DFT results

PBEsol predicts that a (010)-oriented film of ScAlO$_3$ (about 8 Å thick (on the ordered crystal's own axes), with Y for the outermost Sc) has an electron affinity (EA) of 1.5 eV. r2SCAN gives the Au$_{\mathrm{Ni}}$ defect in orthorhombic YRh$_2$NiSi$_2$ in Imma, No. 74 (1 in 6) a density of states N(E) averaged over approximately E$_F$ ± 0.4 eV of 0.386 states/eV per atom. r2SCAN predicts that 4H-SiC(10$\bar{1}$0) (5.3 Å film, hydrogen-capped) has an electron affinity (EA) of 1.7 eV. r2SCAN gives tetragonal Ni$_4$Cu in I4/mmm, No. 139 a net magnetic moment μ of 0.5 Bohr magnetons per atom. r2SCAN predicts that tetragonal LaCuCoP$_2$ in I$\bar{4}$m2, No. 119 (remark: doubtful: it relaxed to a cell whose proportions differ from the given one's by over 8%; without LO-TO splitting) has a highest-frequency Γ mode without LO–TO splitting of 334 cm^-1. HSE06 predicts that monoclinic Cr$_2$ZrS$_4$ in C2/m, No. 12 has a density of states N(E) averaged over approximately E$_F$ ± 0.2 eV of 0.257 states/eV per atom, a spin polarization around the Fermi energy of 35.11 % and a max. atomic spin moment m$_s$ of 3.001 μ_B. PET-OMat-S (machine-learned potential) predicts that the (100) surface of Ag2Te2Se in C2/m (3.5 Å film) has a surface energy of 0.2 J/m². HSE06 predicts that the (010) surface of NiIn2 in Fddd (9.4 Å film) (remark: doubtful: it includes the strain energy of another functional's geometry) has a surface energy of 0.8 J/m². MACE-MPA-0 (machine-learned potential) gives tetragonal Mg$_2$TiAu$_3$ in P4/mmm, No. 123 a lowest q = 0 optical phonon frequency ν$_{opt}$ (minus sign if imaginary) of 53.07 cm^-1. vdW-DF3-opt1 gives the neutral In$_{\mathrm{Ag}}$ defect in cubic YScAgIn in F$\bar{4}$3m, No. 216 (32-atom cell, from the pure elements) (remark: doubtful: it includes the strain energy of another functional's geometry) a formation energy of -0.3 eV. LDA gives tetragonal K$_2$HgGeSe$_4$ in I$\bar{4}$2m, No. 121 (remark: doubtful: it includes the strain energy of another functional's geometry) an enthalpy of formation of -0.7 eV atom⁻¹. HSE06 predicts that the Pd$_{\mathrm{Co}}$ defect in tetragonal ZrCo$_2$BSi in I4mm, No. 107 (1 in 10) has a ΔE$_{sub}$ of 0.0 eV. PBEsol gives K2CuIrH6 in P-3m1 a Hill shear modulus of 12.90 GPa, a VRH-averaged elastic modulus E of 33.44 GPa, a C$_{11}$ of 41.82 GPa, a C$_{12}$ of 13.10 GPa and a C$_{13}$ of 0.30 GPa. MACE-MPA-0 (machine-learned potential) gives tetragonal Sc$_5$Co$_4$Sn in P4/mmm, No. 123 a lowest q = 0 optical phonon frequency ν$_{opt}$ (minus sign if imaginary) of 50.36 cm^-1. r2SCAN predicts that a (001)-oriented film of CaLaSi$_2$ (about 13 Å thick (on the ordered crystal's own axes), with Ge for the outermost Si) has a calculated energy gap of 0.0 eV. r2SCAN+rVV10 predicts that monoclinic Mg$_2$NiBr$_6$ in C2/m, No. 12 has a max. atomic spin moment m$_s$ of 1.552 μ_B. r2SCAN gives monoclinic Cd$_2$Sn$_2$P$_3$As in C2, No. 5 an effective mass of electrons of 0.05 m₀. rVV10 gives the Bi$_{\mathrm{Se}}$ defect (site 1 of 3) in trigonal Hf$_3$Sn$_2$S$_7$Se$_3$ in P3m1, No. 156 (1 in 9) a calculated ε(lowest unoccupied) − ε(highest occupied) of 0.000 eV. r2SCAN+rVV10 predicts that tetragonal CrRu$_5$Al$_4$(110) in P4/mmm, No. 123 (6.3 Å film) (remark: doubtful) has a density of states N(E) averaged over approximately E$_F$ ± 0.2 eV of 0.917 states/eV per atom, a spin polarization around the Fermi energy of 31.29 % and a max. atomic spin moment m$_s$ of 2.833 μ_B. r2SCAN predicts that Ti8Co7Ir in I4/mmm has a density of states N(E) averaged over approximately E$_F$ ± 0.4 eV of 0.653 states/eV per atom, a spin polarization around the Fermi energy of 65.30 %, a max. atomic spin moment m$_s$ of 1.492 μ_B and a formation energy referenced to the P4/mmm phases of TiIr and TiCo of -18.33 meV per atom. revTPSS predicts that the neutral V$_{\mathrm{As}}$ defect (site 3 of 3) in monoclinic Al$_6$PAs$_5$ in C2, No. 5 (48-atom cell) has a calculated widest band gap in the vicinity of the Fermi level of 0.539 eV and a calculated ε(lowest unoccupied) − ε(highest occupied) of 0.119 eV. mBEEF gives tetragonal VMn$_2$Al$_5$ in I4/mmm, No. 139 (remark: doubtful) a density of states N(E) averaged over approximately E$_F$ ± 0.4 eV of 0.381 states/eV per atom, a spin polarization around the Fermi energy of -20.87 % and a max. atomic spin moment m$_s$ of 2.656 μ_B. PBEsol gives monoclinic Lu$_2$ZnO$_4$ in C2/m, No. 12 a cell length a of 13.13 Å, a unit-cell parameter b of 3.438 Å and a cell parameter along the c axis of 9.594 Å. LDA gives the (100) surface of CdSbP in C2 (4.4 Å film) an electron affinity (EA) of 3.7 eV.